r²SCAN molecular dynamics gives one impact of a neutral 50 eV Ar atom on β-Si3N4(0001) with OH and NH coverages of 6.0 and 6.0 nm⁻² (θ = 0°, aim point 0.1 Å from the topmost Si atom, impact parameters 0.96 Å to O at 1.2 Å above the top and 1.84 Å to H at 1.1 Å above the top, T = 0 K) (remark: not checked against measurements; one trajectory, not a mean) a rotational and vibrational kinetic energy of the H2O ejected from the front (as it comes clear) of 0.73 eV.